Computed values

Compound & Space group & Case & Theory & Theoretical E_gap [eV] \\
\hline
Sr4Pd3AuZn4 & Pm, no. 6 & - & r²SCAN & 0.0 \\
CaCu4P2(0 0 1) & P42/mnm, no. 136 & thickness t = 5.6 Å & GGA-PBEsol & 0.0 \\